ωB97X-D3(BJ) gives the homogeneous gas reaction in which CoCl2 oxidatively adds N2H4 to afford Co(NH2)2Cl2 (remark: a ground state's spin is unsure) a product-state d_N–N of the scissile bond after cleavage of 2.87 Å, a product-state N–N bond order from Mayer analysis (bond broken in the reaction) of 0.06, a product Co-N bond length, shorter new bond of 1.92 Å, a Mayer bond index of the shorter new Co–N bond in the product of 0.74, a length of the longer newly formed Co–N bond in the product of 1.93 Å and a Co-N Mayer bond order of the longer new bond in the product of 0.72.